First-principles data

r2SCAN gives the neutral Ti vacancy (V_Ti) in TiNb2Ga4 (I4/mmm) (28-atom cell) a mean outward shift of the defect site's first shell of neighbours of -0.327 Å and a largest shift of a host atom of 0.327 Å.
mTASK predicts that a sheet of In2Te5 (C2/m) (3 layers) has an ionization energy of 5.0 eV.
r2SCAN predicts that Ti4Ag3AuZn8 (I4/mmm) (remark: doubtful: it includes the strain energy of another functional's geometry) has a formation energy of -0.1 eV per atom.
HSE06 gives CaHfIrGa (F-43m) (remark: doubtful) an electron effective mass of 0.73 electron masses.
r2SCAN+D3(BJ)-ATM predicts that S at the N position (S_N) (site 2 of 2) in Ga7N2P2As3 (P1) (1 in 4) (remark: doubtful) has a substitution energy of -1.0 eV.
mBEEF predicts that Ni4Mn3Fe (I4/mmm) has a density of states within about 0.4 eV of the Fermi level of 0.514 states/eV per atom, a spin polarisation near the Fermi level of -47.06 % and a largest spin moment on one atom of 3.748 μB.
AM05 gives Cd substituting for Zn in Zn3Ga5 (R-3m) (1 in 12) a density of states within about 0.4 eV of the Fermi level of 0.374 states/eV per atom.
r2SCAN predicts that the (100) surface of BaMnRhP2 (I-4m2) (5.9 Å film) has a magnetic moment of 0.7 μB per atom.
r2SCAN+rVV10 predicts that SrSn2Te3(110) surface (Pmc2_1) (8.0 Å film) has an ionization energy of 4.6 eV.
rVV10 predicts that AgS2 (Fmmm) has a volume of 21 Å³ per atom.
B3LYP predicts that Au3NbTe4 (P-43m) has a computed widest gap near the Fermi level of 2.050 eV and a computed gap between filled and empty levels of 2.050 eV.
LDA gives Sr3Cd2P4(010) surface (C2/m) (8.6 Å film) an electron affinity of 2.8 eV.